DFT results

We ran r2SCAN on r2SCAN+rVV10 geometries on a freestanding anatase-phase (I41/amd) TiO<sub>2</sub> nanosheet with (101) faces and 6 cation layers (p(2×1), clean surfaces, 1 substitutional Ca at Ti sites with 1 O vacancy per 39 Å² cell, dopants in the middle of the film) (remark: not checked against measurements) and found that its solution energy (taking up rock-salt CaO and giving off rutile TiO2) is 1.402 eV per Ca and its absolute value of the change in the vacuum potential jump on dopant incorporation is 0.06 eV.
We ran r2SCAN+rVV10 on an isolated slab with 6 metal-atom layers built from bulk P21/c ZrO<sub>2</sub> in the (-111) orientation (Ca-doped in the first subsurface cation layer, 1 Ca on Zr sites and 1 oxygen vacancy per 44 Å², unpassivated) (remark: not checked against measurements; includes a move of the O vacancy to the surface) and found that its E<sub>sol</sub>(Ca) per Ca, rocksalt CaO absorbed, monoclinic ZrO<sub>2</sub> expelled is 0.481 eV per Ca and its doping-induced change in the vacuum level difference (dopant-side surface minus opposite surface) is -0.67 eV.